First-principles data

PdK$_2$O$_2$ (Immm, no. 71) was studied in LDA, where its cell volume per atom equals 16 Å³/atom.
Ag substituting for Sr in cubic SrF2 (Fm-3m) (1 in 8) was studied in GGA-PBEsol, where its substitution energy equals 9.4 eV.
Within PET-OMAD-S (machine-learned potential), In$_2$SrAs$_2$ (P6$_3$/mmc, no. 194) is found to have a cell volume per atom of 28 Å³/atom.
Within GGA-PBEsol, neutral interstitial Cs in ordered Cs$_{0.25}$Rb$_{0.75}$H (Pm-3m, no. 221) (32-atom cell, from the pure elements) is found to have a defect formation energy of 2.0 eV.
Au$_5$Sr (P6/mmm, no. 191) was studied in GGA-PBEsol, where its ΔH$_f$ equals -0.4 eV/atom.
Within r²SCAN, Ta on the Nb site in MoW$_2$Nb (Pmmm, no. 47) (12.5% Ta) is found to have a DOS within ~0.4 eV of E$_F$ of 0.434 states/eV per atom.
ordered Sn$_{0.5}$Si$_{0.5}$O$_2$ (Cmmm, no. 65) (under +2% of biaxial strain in the (001) plane ({001} on the underlying tetragonal axes)) was studied in GGA-PBEsol, where its cell length a equals 6.400 Å, its cell length b equals 6.564 Å and its c lattice constant equals 2.920 Å.
Ga$_3$In$_4$P$_6$As (Cm, no. 8) was studied in PBE+D3(BJ), where its calculated largest spacing between adjacent energy levels near the Fermi level equals 0.895 eV and its calculated HOMO-LUMO energy gap ΔE$_{HL}$ equals 0.895 eV.
Within rSCAN, C40 NbSi2 (P6222) is found to have a DOS within ~0.4 eV of E$_F$ of 0.300 states/eV per atom.
Within GGA-PBE, Ga on the Si site in ordered MgSn$_{0.5}$Si$_{0.5}$N$_2$ (C2, no. 5) (1 in 4) is found to have a total magnetic moment per cell of 0.999 μ_B and a max. atomic spin moment m$_s$ of 0.178 μ_B.
Within PBE+D3(BJ), ordered Cs$_{0.5}$K$_{1.5}$AgBi (Pm, no. 6) is found to have an electron effective mass m* of 0.18 m_e.
A (0001)-oriented slab of Co$_2$Fe (about 12 Å thick ({111} on the underlying cubic axes)) was studied in PW91, where its magnetization M equals 2.0 μ_B/atom.
Within GGA-PBEsol, Cd4HgTe5 (R3m) (remark: without LO-TO splitting) is found to have a maximum zone-center phonon frequency (no LO-TO splitting) of 158 cm⁻¹.
Within LDA, the (100) face of rutile (TiO$_2$) (11.6 Å film) is found to have an electron affinity of 6.0 eV. Experimentally, TiO2 (rutile, P42/mnm) has an electron affinity of 3.9 eV (approximate).
Zn on the Ga site (site 2 of 3) in ordered PtAl$_{0.25}$Ga$_{1.75}$ (P-43m, no. 215) (1 in 28) was studied in PET-MAD-S 1.6 (machine-learned potential), where its substitution energy equals 0.2 eV.
A 2D form of ordered W$_{0.5}$Mo$_{0.5}$Te$_2$ (C2/m, no. 12) (2 layers) was studied in PBE0@PBE, where its calculated E$_{gap}$ equals 2.0 eV.